Simulation summary

rVV10 run on 1T-SiTe2 (space group P-3m1), under uniaxial strain of -1% in the [11-20] direction (remark: without LO-TO splitting) finished: highest-frequency Γ mode without LO–TO splitting = 266 1/cm
DFT (PBEsol) run on CaC2-type BaO2, under uniaxial strain of +0.75% in the [001] direction finished: calculated minimum direct energy gap = 2.091 eV
HSEsol run on Mo2NiGa (space group F-43m), on the lattice of Fe2NiGa finished: calculated band-gap energy = 0.0 eV
PET-OMAD-S (machine-learned potential) run on ZrCu2In (space group Fm-3m), at 2 GPa finished: bulk modulus = 129 GPa
DFT (r2SCAN) run on Lu3ScN2O3 (space group Cm) finished: reciprocal of the direction-averaged inverse hole effective mass = 2.698 m_e, highest Γ-point phonon frequency of the simulation cell = 728.0 1/cm, mixing energy relative to Lu4N2O3 and Sc4N2O3 in the C2/m structure = 3.873 meV atom⁻¹
hybrid DFT (HSE06) run on NaLiCuPS4 (space group I-4), -1.6% (001) biaxial strain finished: calculated minimum direct energy gap = 3.583 eV
DFT (PBEsol) run on Fe3CoNi2 (space group P4/mmm) finished: speed of sound (shear waves, polycrystal) = 3.144 km s⁻¹, Debye characteristic temperature from elastic data = 473.4 K
DFT (r2SCAN) run on Y3Ni2Ag (space group P4/mmm) finished: N(E) within ~0.2 eV of E_F = 0.709 states/eV per atom
DFT (r2SCAN) run on Sr3GeO4 (space group Amm2) (remark: doubtful) finished: CBM effective mass = 0.48 m_e
SCAN+rVV10 run on MgSiO3 (space group C2/m) finished: CBM effective mass = 0.43 m_e
TM run on delafossite PdCoO2, under 2.5 GPa finished: N(E) within ~0.2 eV of E_F = 0.131 states/eV per atom
MACE-MPA-0 (machine-learned potential) run on Sc3Cu2Zn (space group P4/mmm) finished: G_Hill = 43.07 GPa, Hill-averaged Young's modulus = 107.7 GPa, C11 = 116.6 GPa, C12 = 50.09 GPa, C13 = 50.04 GPa, C33 = 113.8 GPa
DFT (PBEsol) run on Ta4PdPt5 (space group Amm2) finished: longitudinal wave speed c_L in a polycrystal = 4.610 km s⁻¹, speed of sound (shear waves, polycrystal) = 2.423 km s⁻¹, Debye characteristic temperature from elastic data = 322.1 K
DFT (PBEsol) run on Y4SiSeS2 (space group P2/m) finished: frequency of the lowest Γ-point optical mode (negative values denote imaginary frequencies) = 99.44 1/cm, electron-phonon coupling strength λ = 0.316, electron mean free path at 300 K = 8.870 nm
DFT (r2SCAN) run on Mg2CdZnSe4 (space group Cm), +0.8% (001) biaxial strain finished: lattice parameter a = 15.60 angstrom, length of lattice vector b = 4.222 angstrom, unit cell dimension c = 7.221 angstrom, mass density = 4.297 g/cm^3, mean distance to the closest neighbouring atom = 2.531 angstrom, minimum first-shell distance around Zn = 2.477 angstrom
rVV10 run on InGaTeS2 (space group Cmc2_1) finished: ΔE_f = -0.6 eV per atom
rVV10 run on Na2HOCl (space group P4mm) finished: bulk modulus = 29 GPa
r2SCAN+rVV10 run on HfSnS3Te (space group P3m1), at the lattice parameters of TiSnS3Te finished: N(E) within ~0.2 eV of E_F = 0.290 states/eV per atom
DFT (PBEsol) run on BeMgCd2Te3Se (space group Cm) (remark: doubtful) finished: mean electronic dielectric constant ε_∞ = 7.506, polarization-averaged long-wavelength refractive index = 2.740
DFT (PBEsol) run on CsHg2 (space group Imma) (remark: without LO-TO splitting) finished: highest-frequency Γ mode without LO–TO splitting = 71 1/cm
DFT (r2SCAN) run on NaCl-type MgSe finished: total energy per atom referenced to the wurtzite (B4) structure = 11.40 meV atom⁻¹
DFT (r2SCAN) run on Ag3Zn (space group Pm-3m) finished: mass density = 9.789 g/cm^3, mean distance to the closest neighbouring atom = 2.857 angstrom, lattice parameter a = 4.041 angstrom, average Zn-site bond length (12 nearest neighbors) = 2.857 angstrom
r2SCAN+rVV10 run on Ni2Se (space group Cmcm) finished: frequency of the lowest Γ-point optical mode (negative values denote imaginary frequencies) = 100.7 1/cm
DFT-LDA run on HfRuAl2 (space group F-43m) finished: bulk modulus = 174 GPa
DFT (r2SCAN) run on SrAg2Ga (space group R-3m), under uniaxial strain of -1.6% in the [1-100] direction (remark: without LO-TO splitting) finished: highest-frequency Γ mode without LO–TO splitting = 177 1/cm
DFT (PBEsol) run on Hf3TiN3 (space group R3m) finished: N(E) within ~0.2 eV of E_F = 0.677 states/eV per atom
DFT (PBEsol) run on LaCu2ZnHg (space group F222) finished: N(E) within ~0.4 eV of E_F = 0.586 states/eV per atom, highest Γ-point phonon frequency of the simulation cell = 224.2 1/cm, mixing energy relative to LaCu2Zn2 and LaCu2Hg2 in the I4/mmm structure = 4.968 meV atom⁻¹
DFT (PBEsol) run on Mg3HgS2Se2 (space group R3m) finished: calculated band-gap energy = 1.1 eV
DFT (r2SCAN) run on In2TeSSe (space group Cc) (remark: doubtful: two programs disagree under PBEsol) finished: mass density = 4.393 g/cm^3
DFT (r2SCAN) run on Bi2LuO4F (space group C2/m) finished: CBM effective mass = 0.42 m_e
DFT (r2SCAN) run on Ga3PAs2 (space group I-4m2), +2.4% biaxial strain in the (001) plane finished: frequency of the lowest Γ-point optical mode (negative values denote imaginary frequencies) = 85.90 1/cm, average lattice thermal conductivity at 300 K = 32.41 W/m·K, lattice thermal conductivity κ_⊥ (normal to c) at 300 K = 36.19 W/m·K, average κ_L at 300 K (isotopically pure) = 33.16 W/m·K
DFT (r2SCAN) run on TaCoAl (space group Imma) finished: N(E) within ~0.2 eV of E_F = 1.013 states/eV per atom